Calculated properties

amorphous ternary oxide containing gallium and zinc in a mole ratio of 2 to 1, Zn atom (bonded to 4 O at 1.90 to 2.02 Å), undefected host, quenched structure no. 4; r2SCAN with semicore states (remark: such values missed their lab check; a learned potential made the glass); QCC C_Q for Zn-67 11.6 MHz
gas-phase dissociative electron attachment e⁻ + Y(NMe2)2(OH) → Y(NMe2)2⁻ + OH; PBE0-D3(BJ)//ωB97X-D3(BJ) (remark: not checked against measurements); thermochemical threshold at 0 K 4.55 eV
α-quartz GeO2 (space group P3121), N on O's site next to Y on Ge's site, charge 0, spin 1, about C1 symmetry, nucleus: O with 1 Ge at 1.71 Å and 1 Y at 2.09 Å, 2.82 Å from the atom with the most spin; DD-PBE0 on HSE06 geometries; Fermi contact hyperfine coupling a_iso of ¹⁷O -7.11 MHz; ¹⁷O dipolar hyperfine coupling T (A∥ = a_iso + 2T) -2.45 MHz; oxygen-17 quadrupole coupling constant (QCC) -5.98 MHz; net spin within the atom's Voronoi cell 0.028 electrons
clean GaAs(111)B-2×2, reaction H2S(g) → SH* + H* (dissociative adsorption) at two atoms of one trimer (bare As and bare As), 1.66 nm² cell; r2SCAN+rVV10 (remark: this method missed its lab check on barriers); activation barrier relative to the adsorbed state 1.70 eV; E_TS relative to separated reactants 1.47 eV; overall kinetic barrier (largest cumulative energy climb between any state and a later one) 1.70 eV
α-cristobalite SiO₂(101) surface with 4.9 single silanol groups/nm², reaction O-InMe2* + tBuOH → O-InMe(OtBu)* + CH4 (co-reactant's ligand exchange; following O-H* + InMe3 → O-InMe2* + CH4; the grafted In is bonded to one O and one OH of the surface), 1.63 nm² supercell; r2SCAN+rVV10; slab HOMO energy vs. vacuum after reaction (any gas-phase product removed) -6.38 eV; lowest unoccupied eigenvalue of the final-state slab (E_vac = 0, any gas-phase product removed) -1.36 eV; reaction-induced change in the cell's outward surface dipole, with any gaseous byproduct removed, relative to the surface before the step 0.24 e Å
second transition state in the aqueous cleavage of the Si-Si bond of SiH(OH)-Si on an edge of a ten-atom cage cut from silicon and capped with H, as on a (100) face (a cluster model of silicon) by acid hydrolysis with H3O⁺, 3 further explicit waters, etchant at 1 mol/L, direct path with no adduct; at this point: 2 H transfers; ωB97M-V/SMD//B3LYP-D4; intrinsic atomic orbital (IAO) charge on the Si center 1.24 e; partial charge on the leaving silicon from intrinsic atomic orbital analysis -0.28 e
hydroxylated (-111) surface of monoclinic HfO₂ (2.3 terminal OH/nm², 2.3 bridging OH/nm², 2.3 H₂O/nm²), C atom (in C2H6Al; bonded to 3 H and Al; C-Al 1.96 Å) of the adsorbed product of the step O-H* + AlMe3 → O-AlMe2* + CH4, surface coverage 0.76 nm⁻²; PBEsol ΔSCF on r2SCAN+rVV10 geometries (remark: its lab check passed, but had no case like this; the product may have lower forms); C 1s core ionization energy (relative to the vacuum level of the surface with no adsorbate, calibrated using one experimental peak) 288.12 eV
reaction of the OH⁻ anion with SiF₃–OSiH₃ (model compound for SiO₂) that cleaves the Si–O linkage in water, cluster-continuum, 1 added explicit waters, etchant at 1 M, addition–elimination via an adduct; ωB97M-V/SMD//B3LYP-D4 (remark: this method missed its lab check; with so few waters the separated reactants lie too high, so the etchant seems too reactive); electronic energy of the reactant complex relative to the isolated reactants -13.5 kJ mol⁻¹; ΔE_elec of the intermediate (adduct) vs. separated reactants -167.6 kJ mol⁻¹; ΔE(TS2, Si–O cleavage + H transfer) vs. separated reactants -76.8 kJ mol⁻¹; E_el(product complex) − E_el(separated reactants) -162.3 kJ mol⁻¹
Mo(CO)₅/Mo₅Si₃(110) (Si-terminated); optB88-vdW//rev-vdW-DF2 (remark: the same calculation in rev-vdW-DF2 missed its lab check; a ligand is bound by another atom than usual); energy of formation from Mo(s), CH₄(g), H₂O(g) and H₂(g) 7.07 eV
ligand exchange reaction [Rh(H₂O)₆]³⁺ + C₂H₂N₃⁻ → [Rh(C₂H₃N₃)(OH)(H₂O)₄]²⁺ + H₂O in water, ligand, in any protonation state: 1,2,4-triazole; r2SCAN-D4/SMD//B3LYP-D4 with no outer waters (remark: the same calculation in ωB97M-V/SMD missed its lab check; the method's mean absolute error on like measurements is 10.1 log units); lg K for complex formation at 25 °C 30.3
surface reaction CH₃CH(CH₃)NCHCH_ads → CH₃CH(CH₂)NCHCH_ads + H_ads on NiSi(010) terminated by both Ni and Si atoms (axis convention b < a < c); r2SCAN+rVV10//rev-vdW-DF2 (remark: the same calculation in rev-vdW-DF2 missed its lab check); intrinsic activation energy of the surface step, from the adsorbed reactant 1.00 eV
H/Si(110) (H-capped everywhere but the reacting site), band of the antisymmetric Si-Cl stretch of Cl bonded to Si (one mode per cell) at the reacting site after the step SiHCl3(g) → SiHCl2* + Cl* (at two bonded surface atoms (bare Ge and bare Ge)), cell area 1.3 nm²; rev-vdW-DF2 (remark: the product may have lower forms); average length of the stretching bonds 2.068 angstrom
gaseous MoCl(NCMe)2⁺, quintet, rearranged, cation of: bis(acetonitrile)chloromolybdenum; ωB97X-D3(BJ); Mo–Cl distance 2.272 angstrom; shortest Mo–N distance 2.087 angstrom
Hf-O cleavage by aqueous HO₂⁻ (O-O bond preserved) in a Hf(OH)₃-OHf(OH)₃ cluster representing HfO₂, with 3 extra explicit water molecules and 1 M etchant, route where the new group first attaches to the metal; LC-ωPBE-D3(BJ)/SMD//B3LYP-D4 (remark: this method missed its lab check; the change with temperature is unreliable; the metal has fewer neighbors than in many solids, so may react far more easily than its film; the metal may hold too few waters; ωB97M-V's barriers on metals are below measured ones; forms with a further bridge, which can be much lower, were left out); log10 of the per-bond transition state theory rate in s⁻¹ at 80 °C in 1 M etchant 6.2
rutile titanium dioxide (space group #136), Cr_Ti center, overall spin moment 2 μB when the defect charge is 0, 3 μB when it is -1; r2SCAN (remark: depends on the cell's size; this method missed its lab check); (0/1-) acceptor level above the valence band 0.69 eV; (0/1-) acceptor level below the conduction band 1.52 eV
vacancy of In beside an adatom of H in free-standing monolayer InSe; rev-vdW-DF2 (remark: a lower bound, as the guest's own compounds aren't counted; not checked against measurements); neutral defect formation energy (In-rich, H from H₂ gas) 1.80 eV; neutral defect formation energy (Se-rich, H from H₂ gas) 0.91 eV
SiMe2(NMe2)2 adsorbed on bare TiN(111), ending in Ti, non-dissociative adsorption, θ = 1.08 nm⁻²; r2SCAN+rVV10 (remark: the slab's magnetism is unchecked; the slab's magnetism is probably much exaggerated; at best metastable, as a reacted form is lower in r2SCAN+rVV10); min. d(C–Ti), adsorbate C to surface Ti 2.57 angstrom; min. d(N–Ti), adsorbate N to surface Ti 2.37 angstrom; min. d(H–Ti), adsorbate H to surface Ti 2.20 angstrom; largest-magnitude change in Si-N bond length on adsorption (signed) 0.076 angstrom; largest-magnitude change in C-N bond length on adsorption (signed) 0.044 angstrom; largest-magnitude change in C-H bond length on adsorption (signed) 0.027 angstrom
polar o-HfO₂ co-doped on the cation sublattice with Sc (3.12%) and P (3.12%), fully relaxed, one Hf₃₀ScPO₆₄ special quasirandom structure (SQS), single-domain, x_1 along the long axis and x_3 along P, with P referenced to fluorite; r2SCAN (remark: not checked against measurements); d33 -1.1 pm/V; d31 -5.1 pm/V; d32 -2.0 pm/V; d15 -3.9 pm/V; d24 6.6 pm/V; d33,f (clamped film, along c) -3.16 pm/V
sinoite (disilicon dinitride oxide), Al_Si-Al_Si, lowest-energy configuration for each charge state; HSE06 (remark: the supercell may bias an open shell's anisotropy; not checked against measurements); ΔE_form at ε_vol = -1.5% (hydrostatic), q = -1, E_F at VBM 193 meV; ΔE_form at ε_vol = +1.5% (hydrostatic), q = -1, E_F at VBM -202 meV; formation enthalpy change of the defect in charge state -1 with -2% equibiaxial strain in the (001) plane, Fermi energy at the valence-band edge 382 meV; formation enthalpy change of the defect in charge state -1 with +2% equibiaxial strain in the (001) plane, Fermi energy at the valence-band edge -471 meV; change in defect formation energy at -1% strain under uniaxial stress along [100], charge state -1, Fermi level at the VBM 110 meV; change in defect formation energy at +1% strain under uniaxial stress along [100], charge state -1, Fermi level at the VBM -123 meV
MgO (space group Fm-3m), Ti on Mg's site next to interstitial H, charge 0, spin 1/2, about Cs symmetry, nucleus: Mg with 1 H at 1.84 Å and 6 O at 2.09 to 2.26 Å, 2.87 Å from the atom with the most spin, mean of 2 alike; r2SCAN on HSE06 geometries (remark: the isotropic part lacks core polarization); ²⁵Mg isotropic hyperfine coupling constant 0.51 MHz; b(²⁵Mg) = (A∥ − a)/2 -0.25 MHz
H₂O₂(ad) → OOH(ad) + H(ad) on Mo(110) with toluene precoverage 1.1 nm⁻², surface cell area 1.75 nm²; rev-vdW-DF2 (remark: this method missed its lab check on clean surfaces' barriers; only an estimate, as no saddle converged; a reactant or product has no intact minimum; the clean surface's cell may differ in width; the clean surface's value is doubtful); E_TS(covered) − E_TS(clean), both relative to the gas phase 0.01 eV
Ni_6 on single-layer MoTe₂, lowest-energy geometry found, no chemical reaction with the support; rev-vdW-DF2 (remark: the same calculation in r2SCAN+rVV10 missed its lab check; an atom lies within the surface; rests on an intact structure that is metastable against reacting with the surface; the program warned about an electronic state); binding energy per atom relative to free atoms (positive = bound) 3.45 eV
amorphous In-Ga-Zn oxide (In:Ga:Zn = 3:2:1), O atom (bonded to 2 In, 1 Ga and 1 Zn at 1.93 to 2.27 Å), defect-free, quenched sample 7; r2SCAN with semicore states (remark: such values missed their lab check; a learned potential made the glass); ¹⁷O quadrupolar coupling constant C_Q 3.19 MHz
SiMe3(NMe2) adsorbed on bare tetragonal SrTiO3(001), TiO2-ended, coverage 0.83 per nm², reacted: split into SiC4H12N (on O and Ti) and CH3 (on Ti), 1 Si-C bond opened; RPBE-D3//r2SCAN+rVV10 (remark: not checked against measurements; the real surface's reconstruction is left out; other products may be lower); energy of reactive adsorption from the gas phase, negative for exothermic adsorption -1.58 eV
ZrCl₄ on the unhydrogenated diamond(100) (2×1) surface with symmetric C–C dimers, non-dissociative adsorption, θ = 0.99 nm⁻²; ωB97M-V//r2SCAN+rVV10 (remark: the same calculation in r2SCAN+rVV10 missed its lab check; partly dissociated, with a bond stretched by over 18%); adsorption energy, defined as E(adsorbate/surface) − E(surface) − E(free adsorbate) -1.89 eV
amorphous oxide with a metal composition of In:Ga:Zn = 1:2:1, Ga atom (bonded to 4 O at 1.82 to 1.92 Å) (the higher in coupling of 2 such), undefected host, quenched structure no. 6; LAK on r2SCAN geometries (remark: such values missed their lab check; a learned potential made the glass); C_Q(⁷¹Ga) 24.7 MHz
LaAlO₃ in non-crystalline form, reaction La-O + HBr → La-Br + H-O of one molecule with one La-O bond, for cleavage of one typical La–O bond of length 2.67 Å, La center bound to 7 O, departing O bound to 1 Al and 3 La, angles at O of 100°, 102° and 103° to the bond; r2SCAN+rVV10 (remark: this method missed its lab check on reaction energies; a learned potential made the glass; other bonds change too; the search is unsure in glasses with a metal; the molecule falls apart with no barrier; includes a lasting rearrangement of the glass); Δ_rE relative to the infinitely separated molecule and glass, negative if exoergic 0.25 eV
SiHI₃(ads) → SiHI₂(ads) + I(ads) on Ni-terminated δ-Ni₂Si(100) (axes b < a < c), Si-precovered at 15.3 nm⁻², surface cell area 1.05 nm²; RPBE//rev-vdW-DF2 (remark: not checked against measurements); energy change of the surface reaction, each species adsorbed on its own -0.92 eV
the aqueous cleavage of the Si-N bond of Si(OSi(OH)3)(OH)2-NHSiH3 (a cluster model of nitride with silica on it) by H2PO4⁻, 3 further explicit waters, etchant at 1 mol/L, associative path; PBE0-D3(BJ)/SMD//B3LYP-D4 (remark: this method missed its lab check); Gibbs free energy of association of the separated reactants into the reactant complex at 25 °C -15.8 kJ mol⁻¹; relative Gibbs energy of TS1 (Si-O formation, 25 °C, separated reactants taken as zero) 31.4 kJ mol⁻¹; Gibbs free energy change for forming the intermediate adduct from the separated reactants at 25 °C -11.2 kJ mol⁻¹; relative free energy of TS2 at 25 °C (Si-N cleavage, separated reactants taken as zero) -1.8 kJ mol⁻¹; G(product complex) − G(separated reactants) at 25 °C -51.4 kJ mol⁻¹
near-interface O vacancy in HfO₂/SiO₂/strained Si₀.₇₅Ge₀.₂₅(001) (in-plane lattice constant of Si), 0.3 Å into the Si0.75Ge0.25 from interface 1, the upper (001) face of Si0.75Ge0.25 against SiO2, total charge 0, reaction: Si-Si + NH3 → Si-NH2 + H-Si; HISS + transition-state theory with a kT/h prefactor (remark: one path at one site in one model; the molecule starts bonded to another atom; not checked against measurements); common logarithm of the forward rate coefficient in s⁻¹, with zero-point correction, at 125 °C -35.6; common logarithm of the forward rate coefficient in s⁻¹, with zero-point correction, at 400 °C -15.6
(111)-oriented CoSi₂ with a bare surface ending in the atomic planes Si, Co, Si, O atom (bonded to H and C, and to Si of the surface) of intact adsorbed tBuOH, surface coverage 0.91 nm⁻²; r2SCAN ΔSCF on r2SCAN+rVV10 geometries (remark: its lab check passed, but had no case like this); O 1s binding energy (referenced to the Fermi level, calibrated to one measured line) 533.44 eV
(Ca, Sn)-codoped GaN in the rocksalt structure (4.17% and 4.17% of cation sites, respectively), σ = 0, single SQS configuration, Ga₄₄Ca₂Sn₂N₄₈; HSE06 on r2SCAN+rVV10 geometries (remark: not checked against measurements); valence band offset relative to the wurtzite phase (anion-aligned) 0.14 eV; LUMO level relative to the wurtzite phase's LUMO, aligned at the anions -1.11 eV